First-principles data

Si₄Sn₃Ge in P4̄3m, neutral Si on the Ge site (SiGe), calculated in a cell of 32 atoms by DFT-LDA => D(E) averaged from about 0.4 eV below to about 0.4 eV above EF 0.031 states/eV per atom
Pd₄CaP₂ in P4₂/mnm by N12 => D(E) averaged from about 0.4 eV below to about 0.4 eV above EF 0.513 states/eV per atom
TiZrSe₄ in P2/m, Ag substituting for Zr (AgZr), substitution level 1/4 by optB88-vdW => D(E) averaged from about 0.4 eV below to about 0.4 eV above EF 0.346 states/eV per atom
IrMnSi₂ in C2/m by optB88-vdW => D(E) averaged from about 0.4 eV below to about 0.4 eV above EF 0.306 states/eV per atom
Al₂Co₈NbTi in P3m1, neutral Al on the Co site (AlCo) (site 4 of 4), calculated in a cell of 36 atoms by BEEF-vdW => D(E) averaged from about 0.4 eV below to about 0.4 eV above EF 1.200 states/eV per atom, degree of spin polarisation around EF -28.97 %, net spin magnetisation per cell 19.47 μ_B, highest spin moment of any atom 1.316 μ_B
Os₂GdSi₂ in I4/mmm, Mo substituting for Os (MoOs), substitution level 1/10 by HSE06 hybrid DFT => substitution energy E_sub 1.5 eV
Ga₂AuAgSe₄ in I4̄, Sn substituting for Ga (SnGa) (site 1 of 2), substitution level 1/10 by PET-OMat-S (machine-learned potential) => substitution energy E_sub 1.0 eV
BaN3Cl in P21/m by PBEsol+D3 (remark: doubtful: it includes the strain energy of another functional's geometry) => formation energy -1.2 eV per atom